DFT results

anatase TiO2, O-vacancy-assisted migration of O-site S, path: the lowest for long-range travel, charge +2 by PBEsol (remark: a rival form or path lies close; not checked against measurements) => migration volume (positive if pressure raises the barrier) 3.5 Å³, slope of the migration barrier with tensile biaxial strain in the (001) plane 41 meV/%, slope of the migration barrier with tensile strain under uniaxial stress along [100] (minimum over orientations) -39 meV/%, slope of the migration barrier with tensile strain under uniaxial stress along [100] (maximum over orientations) 73 meV/%
cubic Sc2O3 (Ia-3), Sc-vacancy-assisted migration of Sc-site Zn, path: the lowest for long-range travel, charge -4 by PBEsol (remark: the pair may not be bound; a rival form or path lies close; not checked against measurements) => migration volume (positive if pressure raises the barrier) 1.1 Å³, slope of the migration barrier with tensile biaxial strain in the (001) plane (minimum over orientations) -105 meV/%, slope of the migration barrier with tensile biaxial strain in the (001) plane (maximum over orientations) 77 meV/%, slope of the migration barrier with tensile strain under uniaxial stress along [110] (minimum over orientations) -81 meV/%, slope of the migration barrier with tensile strain under uniaxial stress along [110] (maximum over orientations) 64 meV/%